PBEsol at r2SCAN's lattice predicts that a vacancy–C defect pair (Va_N–C_N) in wurtzite AlN in P6_3mc (charge 0, Cs symmetry) has an average C–Al bond length over 3 bonds to the defect C of 1.887 Å.

a mean-field microkinetic model on rev-vdW-DF2 (worse than guessing on published processes) predicts that thermal ALD of Ru on Ru(10-11) from RuCp2, then O2, then H2 (doses: 10 Pa for 2 s then 100 Pa for 10 s then 100 Pa for 10 s, with 5 s purges) (remark: this model missed its lab check; the model has no sink for the precursor's carbon, so any that stays limits growth; no growth of Ru; that may be false, as this functional puts deposition too far uphill) has a net areal density of Ru atoms added per cycle at 100 °C of 0.00 atoms/nm².